First-principles data

crystal  space group  case  theory  result
ordered Zr0.5Ti0.5S2  P2/m  -  rev-vdW-DF2  volume 20.7 Å³ per atom
Cu2ZnSnS2Se2  C2  -  PET-OMAD-S (machine-learned potential)  energy of formation -0.43 eV per atom
C8H2Cl4O4  C2/m  -  HSEsol  calculated smallest direct gap 4.538 eV
Nb2BiS6  C2/m  -1.5% biaxial strain in the (001) plane  LAK  density of states within about 0.2 eV of the Fermi level 0.131 states/eV per atom